Calculated properties

Within r2SCAN on PBEsol geometries, Re randomly substituted for Ni in AlNi in Pm-3m, #221 (2.8 defects per 100 lattice sites, i.e. 6% of the Ni sublattice) is found to have an approximate percentage of the projected density of states at E_F on Ni atoms of 85 %, an approximate percentage of the projected density of states at E_F on Al atoms of 8 % and an approximate percentage of the projected density of states at E_F on Re atoms of 7 %.
Chemical (antisite) disorder in YSi in Cmcm, #63 (long-range order parameter S = 0.75, with 1 fully ordered and 0 fully disordered) was studied in r2SCAN on PBEsol geometries (remark: the lattice partly rebuilt itself on relaxing; a cell changed shape, which a film might not allow), where its approximate percentage of the projected density of states at E_F on Y atoms equals 87 % and its approximate percentage of the projected density of states at E_F on Si atoms equals 13 %.
Within r2SCAN on PBEsol geometries, the amorphous phase of Ru54W36N10 (melt-quench model) (remark: not fully relaxed; a learned potential made the glass) is found to have a rough fraction of the site-projected N(E_F) on Ru sites of 68 %, a rough fraction of the site-projected N(E_F) on W sites of 31 % and a rough fraction of the site-projected N(E_F) on N sites of 1 %.
amorphous W54B36N10 (melt-quenched) was studied in r2SCAN on PBEsol geometries (remark: some light atoms bonded to each other; a learned potential made the glass), where its rough fraction of the site-projected N(E_F) on W sites equals 91 %, its rough fraction of the site-projected N(E_F) on B sites equals 7 % and its rough fraction of the site-projected N(E_F) on N sites equals 2 %.
Nb randomly substituted for Ti in TiSi2 in Fddd, #70 (6.2 defects per 100 lattice sites, i.e. 19% of the Ti sublattice) was studied in r2SCAN on PBEsol geometries, where its approximate percentage of the projected density of states at E_F on Ti atoms equals 70 %, its approximate percentage of the projected density of states at E_F on Si atoms equals 17 % and its approximate percentage of the projected density of states at E_F on Nb atoms equals 12 %.
the amorphous phase of W36Si54C10 (melt-quench model) was studied in r2SCAN on PBEsol geometries (remark: a learned potential made the glass), where its rough fraction of the site-projected N(E_F) on W sites equals 83 %, its rough fraction of the site-projected N(E_F) on Si sites equals 14 % and its rough fraction of the site-projected N(E_F) on C sites equals 3 %.
amorphous W30Si45N25 (melt-quenched) was studied in r2SCAN on PBEsol geometries (remark: not fully relaxed; a learned potential made the glass), where its rough fraction of the site-projected N(E_F) on W sites equals 81 %, its rough fraction of the site-projected N(E_F) on Si sites equals 12 % and its rough fraction of the site-projected N(E_F) on N sites equals 7 %.
Within r2SCAN on PBEsol geometries, the amorphous phase of Zr3Al (melt-quench model) (remark: a learned potential made the glass) is found to have a rough fraction of the site-projected N(E_F) on Zr sites of 97 % and a rough fraction of the site-projected N(E_F) on Al sites of 3 %.
the amorphous phase of Ru65Mo35 (melt-quench model) was studied in r2SCAN on PBEsol geometries (remark: a learned potential made the glass), where its rough fraction of the site-projected N(E_F) on Ru sites equals 69 % and its rough fraction of the site-projected N(E_F) on Mo sites equals 31 %.
Within r2SCAN on PBEsol geometries, Ge randomly substituted for W in W in Im-3m, #229 (concentration of 12.0 per 100 host sites) is found to have an approximate percentage of the projected density of states at E_F on W atoms of 96 % and an approximate percentage of the projected density of states at E_F on Ge atoms of 4 %.